DFT results

DFT-LDA predicts that KRbCu2C4 [P4/mmm] (1/1 SL) (remark: doubtful: it includes the strain energy of another functional's geometry) has a ΔHf of 0.55 eV/atom.

PET-OMat-S (machine-learned potential) predicts that Ti2SnP [P63/mmc] has a ΔHf of -0.82 eV/atom.

PET-OMat-S (machine-learned potential) gives Fe2CoPt [I4/mmm] a ΔHf of -0.10 eV/atom.

DFT-LDA predicts that CoIn2 [I4/mcm] (remark: doubtful: it includes the strain energy of another functional's geometry) has a ΔHf of -0.07 eV/atom.

r2SCAN meta-GGA predicts that Ag3Sn [I4/mmm] has a ΔHf of 0.04 eV/atom. As measured, Ag3Sn (Pmmn) has a formation enthalpy of -16.8 kJ/mol (298 K).

DFT-LDA predicts that IrSnSe [P2_1/c] (remark: doubtful: it includes the strain energy of another functional's geometry) has a ΔHf of -0.36 eV/atom.

HSE06 hybrid DFT predicts that LaZrCo2SiGe [P2/m] (1/1 SL) (remark: doubtful: it includes the strain energy of another functional's geometry) has a ΔHf of -0.53 eV/atom.

DFT (PBEsol) predicts that PdTeS [P212121] has a ΔHf of -0.29 eV/atom.

RPA@r2SCAN predicts that AuAlS2 [P3m1] has a ΔHf of -0.79 eV/atom.

r2SCAN meta-GGA predicts that Ba4Sr6PdPt [Pmmm] (1/1 SL) has a ΔHf of -0.29 eV/atom.

r2SCAN meta-GGA predicts that ScHf2As [Cmcm] has a ΔHf of -0.72 eV/atom.

DFT (PBEsol) gives cubic perovskite CaNbO3 [Pm-3m] a ΔHf of -2.81 eV/atom.